1. HfTiMnIr (P4mm): MS-PBEl volume 15 Å³/atom
2. Sn2Ge2SSe2Te (Pmm2): r2SCAN+SOC volume 26 Å³/atom
3. Ta2HfC2 (Immm, orthorhombic): r2SCAN meta-GGA volume 14 Å³/atom
4. CuPt4 (I4/m): PET-MAD-S 1.6 (machine-learned potential) volume 15 Å³/atom
5. rock-salt CsBr (Fm-3m): DFT-LDA volume 44 Å³/atom
6. Sc2MoGa3 (R-3m): r2SCAN-L volume 17 Å³/atom
7. Zn2Mg2S3Se (Pm, monoclinic): AM05 volume 22 Å³/atom
8. CdCu2GeSeSTe2 (Cm, monoclinic): GGA-PBEsol volume 24 Å³/atom